First-principles data

ZrTaAlC (space group No. 44)
functional: DFT-LDA
remark: doubtful: it includes the strain energy of another functional's geometry
energy of formation: -0.66 eV/atom

La2YScO6 (space group P21/c)
functional: DFT (PBEsol)
energy of formation: -3.60 eV/atom

Rb2CaSn (space group No. 63)
functional: WC
remark: doubtful: it includes the strain energy of another functional's geometry
energy of formation: -0.10 eV/atom

Rb2PdH4 (space group P42/mnm)
functional: HSE06 hybrid DFT
remark: doubtful: it includes the strain energy of another functional's geometry
energy of formation: -0.35 eV/atom

La4InTe3 (space group No. 139)
functional: r2SCAN+SOC
remark: doubtful: it includes the strain energy of another functional's geometry
energy of formation: -1.56 eV/atom

Ir4BiAs3S4 (space group No. 146)
functional: HSE06 hybrid DFT
energy of formation: -0.64 eV/atom

LaHCl2 (space group R3m), sheet, 1 layer
functional: PET-OMAD-S+D3(BJ) (machine-learned potential)
energy of formation: -1.69 eV/atom

Nb4WSi3 (space group I4/mcm)
functional: DFT (PBEsol)
energy of formation: -0.66 eV/atom

Ta2Pt3S2Se8 (space group No. 12)
functional: N12
remark: doubtful: it includes the strain energy of another functional's geometry
energy of formation: -0.47 eV/atom

Ta2Ru3Al (space group No. 123)
functional: optB88-vdW
remark: doubtful: it includes the strain energy of another functional's geometry
energy of formation: -0.52 eV/atom

Hf2Ni3Cu4 (space group C2/m)
functional: r2SCAN meta-GGA
energy of formation: -0.32 eV/atom

Ni5Cu4 (space group No. 139)
functional: r2SCAN meta-GGA
remark: doubtful
energy of formation: 0.06 eV/atom

CaZn2Si2 (space group No. 139)
functional: r2SCAN+D3(BJ)-ATM
energy of formation: -0.35 eV/atom

Hf2TiRu4Al (space group Pmmm)
functional: MACE-MPA-0 (machine-learned potential)
energy of formation: -0.77 eV/atom

Mg2AgGaSe3S (space group No. 8)
functional: DFT (PBEsol)
energy of formation: -0.85 eV/atom

Mg2AuSn (space group No. 123)
functional: HSE06 hybrid DFT
remark: doubtful: it includes the strain energy of another functional's geometry
energy of formation: -0.33 eV/atom